Compound & Symmetry & Method & Remark & Highest optical phonon frequency at Γ [cm-1] \\
\hline
CdIn4P4Se & R3m & PBEsol & without LO-TO splitting & 323 \\
Sc2TiMnSi2 & P-4m2 & PET-OMat-S (machine-learned potential) & without LO-TO splitting & 368 \\
Ta2SnSe4 & Imm2 & SevenNet-l3i5 (machine-learned potential) & without LO-TO splitting & 240 \\
Ba2Pt6SiAs & R-3m & MACE-MPA-0 (machine-learned potential) & without LO-TO splitting & 397 \\
Ti3Ru2Sn3 & P-62m & PBEsol & without LO-TO splitting & 239 \\
BiIn$_3$Ba & I4mm & PBEsol & without LO-TO splitting & 135 \\
Zn$_4$Pt$_5$Sc & P4/mmm & PBEsol & without LO-TO splitting & 273 \\
ZnAg$_2$SiO$_4$ & I$\bar{4}$ & PBEsol & without LO-TO splitting & 864 \\
MgIrP & Pnma & PBEsol & without LO-TO splitting & 443 \\
Mn$_8$Si & I4/mmm & r2SCAN & without LO-TO splitting & 354 \\
IrTi$_2$Ge$_2$ & P4/mnc & PET-OMat-S (machine-learned potential) & without LO-TO splitting & 320 \\
Al$_2$B$_2$P$_3$Sb & R3m & PET-OMat-S (machine-learned potential) & without LO-TO splitting & 727 \\
GaInLaCa & F$\bar{4}$3m & PBEsol & without LO-TO splitting & 169 \\
KNaZnSe2 & C2/c & PBEsol & without LO-TO splitting & 234 \\
OsBeSi & I4mm & SG4 & without LO-TO splitting & 585 \\
calcium silicon nitride (CaSiN$_2$) & I$\bar{4}$2d & PBEsol & without LO-TO splitting & 896 \\
TaTiSi & P4/nmm & PET-MAD-S 1.6 (machine-learned potential) & without LO-TO splitting & 403 \\
Ga$_2$CuSc & Cmcm & PBEsol & without LO-TO splitting & 253 \\
Ca2Nb2O7 & C2/m & MACE-MPA-0 (machine-learned potential) & without LO-TO splitting & 768 \\
W$_6$Ta & R$\bar{3}$ & EAM (force field) & without LO-TO splitting & 210 \\
ZnCd$_4$SeTe$_4$ & Cm & PBEsol & without LO-TO splitting & 201 \\
SnIrHf & F$\bar{4}$3m & PET-OMat-S (machine-learned potential) & without LO-TO splitting & 143 \\
MgCa$_2$O$_3$ & P$\bar{3}$m1 & PBEsol & without LO-TO splitting & 555 \\
PdPt$_4$Ru & P4/mmm & PBEsol & without LO-TO splitting & 224 \\